Simulation summary

FE Hf0.5Zr0.5O2(111) (Pca2_1) between (111)-oriented iridium plates with no voltage across them (6 cation planes thick, ordered alloy, fcc Ir strained to fit the film, abrupt single-domain model, polarization counted from cubic fluorite, with 1 O added for each outermost cation at its top interface, polarized away from the top interface, at the interface that the polarization points away from) was studied in r²SCAN+rVV10 (remark: not checked against measurements), where its 2D density of O(film)···Ir(electrode) close contacts equals 28.7 per nm², its minimum O(film)–Ir(electrode) interatomic distance d_min equals 1.97 Å, its avg. contact length, film O to electrode Ir equals 2.06 Å, its 2D density of Hf(film)···Ir(electrode) close contacts equals 2.2 per nm², its minimum Hf(film)–Ir(electrode) interatomic distance d_min equals 3.60 Å and its avg. contact length, film Hf to electrode Ir equals 3.60 Å.
Within r²SCAN+rVV10, a short-circuited metal/insulator/metal stack of monoclinic P21/c HfO2(001) with O-terminated IrO2(100) contacts on both sides (8 cation planes thick, clamped to the polar phase's lattice, twofold axis a along the polar phase's long axis, rutile IrO2 strained to fit the film, abrupt single-domain model, at the wider of its two interfaces) (remark: not checked against measurements; the electrode is strained by up to 5.1%; an electrode reconstructed; the film reconstructed here) is found to have a 2D density of O(film)···Ir(electrode) close contacts of 7.6 per nm², a minimum O(film)–Ir(electrode) interatomic distance d_min of 1.96 Å, an avg. contact length, film O to electrode Ir of 2.04 Å, a 2D density of Hf(film)···O(electrode) close contacts of 10.2 per nm², a minimum Hf(film)–O(electrode) interatomic distance d_min of 2.07 Å and an avg. contact length, film Hf to electrode O of 2.24 Å.